Calculated properties

crystal	symmetry	system	functional	remark	result
orthorhombic Ga₂PtCa	Cmcm, orthorhombic	-	r²SCAN	-	average self-force constant of Ca 78 N/m; average self-force constant of Pt 128 N/m; average self-force constant of Ga 91 N/m
tetragonal CuHfSiAs	P4/nmm, tetragonal	-	r²SCAN	-	pressure derivative of the highest mode frequency 3.3 cm-1/GPa; Grüneisen constant of the highest-frequency vibration 1.39; γ_min for phonon modes with ω ≥ 50 cm-1 1.01; bulk modulus B 134 GPa
orthorhombic Hf₃O₃N₂	Cmcm, orthorhombic	-	r²SCAN	without LO-TO splitting	maximum zone-center phonon frequency (no LO-TO splitting) 733 cm⁻¹
tetragonal FrBr₂	I4/mmm, tetragonal	-	r2SCAN+rVV10	-	one-dimensional r.m.s. amplitude of vibration of francium atoms at 0 K 0.048 Å; one-dimensional r.m.s. amplitude of vibration of bromine atoms at 0 K 0.060 Å
orthorhombic P₂S₃	Pmn2₁, orthorhombic	-	r2SCAN+rVV10	-	maximum phonon frequency 513 cm⁻¹; maximum longitudinal phonon frequency at the Gamma point 513 cm⁻¹; ⟨ωph⟩ 268 cm⁻¹; Debye temperature θD from the average phonon frequency 514 K; maximum phonon gap 74 cm⁻¹; zero-point vibrational energy (ZPVE) 49.8 meV/atom
BaMn2O4	P21/m	at 300 K	r2SCAN+U	-	median phonon group velocity (heat-carrying modes, minimum-κ direction) 2.3 km/s; median lifetime of heat-carrying phonons along the direction of lowest thermal conductivity 12 ps
trigonal RhFeSrO₆	P312, trigonal	-	r2SCAN+U and HSE06	signs depend on the cell's orientation	piezoelectric coefficient d14 -2.1 pC/N; piezoelectric coefficient d22 -2.3 pC/N
monoclinic Ca₂N₂S	C2/c, monoclinic	-	r²SCAN	may be too low, without LO-TO splitting	maximum phonon frequency 1545 cm⁻¹
orthorhombic SnGeO₄	Cmmm, orthorhombic	-	r²SCAN	-	one-dimensional r.m.s. amplitude of vibration of tin atoms at 0 K 0.029 Å; one-dimensional r.m.s. amplitude of vibration of germanium atoms at 0 K 0.033 Å; one-dimensional r.m.s. amplitude of vibration of oxygen atoms at 0 K 0.052 Å
Al2Te3	Cc	-	r2SCAN+rVV10 and r2SCAN	-	Fröhlich coupling constant α for holes 0.599; E_bind of the hole polaron 19 meV; effective LO phonon energy ħω_LO 31 meV
rhombohedral Cr₃MnCu₂Se₈	R-3m, rhombohedral	-	r²SCAN	-	Cu–Se nearest-neighbor distance 2.37 Å; Cr–Se nearest-neighbor distance 2.52 Å; Mn–Se nearest-neighbor distance 2.52 Å
trigonal V₂Mg₄O₉	P-3c1, trigonal	conduction-band electrons	HSE06 with spin–orbit coupling	The electrons are so heavy that they may hop rather than move in bands, which the calculation assumes	thermoelectric power (TEP) at 900 K with doping of 1e+18 per cubic centimetre -871 μV/K; thermoelectric power (TEP) at 900 K with doping of 1e+19 per cubic centimetre -672 μV/K; thermoelectric power (TEP) at 900 K with doping of 1e+20 per cubic centimetre -474 μV/K; thermoelectric power (TEP) at 900 K with doping of 1e+21 per cubic centimetre -276 μV/K
rhombohedral Zr₃InF₁₅	R-3c, rhombohedral	-	r²SCAN	-	static dielectric constant ε0 9.6
monoclinic NbSnF₇	P2₁/m, monoclinic	holes in the valence band	r2SCAN with spin–orbit coupling	-	maximum S²σ/τ at room temperature 16 ×10¹⁰ W/(m K² s); maximum S²σ/τ at 600 K 24 ×10¹⁰ W/(m K² s); maximum S²σ/τ at 900 K 26 ×10¹⁰ W/(m K² s)
monoclinic Pb₂O₃	P2₁/c, monoclinic	O 1s core-level photoemission, reference: IrO2, in space group 136	r²SCAN	-	BE relative to the VBM 528.02 eV; core-level binding energy shift -1.98 eV; initial-state contribution to the core-level shift -2.47 eV; core-hole screening contribution to the binding energy shift 0.49 eV
rhombohedral In₂S₃	R-3, rhombohedral	-	r²SCAN	-	average self-force constant of In 115 N/m; average self-force constant of S 111 N/m